{"formula": "CaNb2O4(100)/BaSnO3(100) junction", "xc": "r²SCAN+rVV10 with HSE06 band edges", "valence band offset ΔEv (positive if lower in BaSnO3) [eV]": 3.03, "conduction band offset ΔEc (positive if lower in BaSnO3) [eV]": 2.54}
{"formula": "GaSb(110)/AlInAs2(100) [zincblende (110)] junction, lattice match 3", "xc": "r²SCAN+rVV10 with HSE06 band edges", "remark": "this method missed its lab check", "valence band offset ΔEv (positive if lower in AlInAs2) [eV]": 0.85, "conduction band offset ΔEc (positive if lower in AlInAs2) [eV]": 0.07}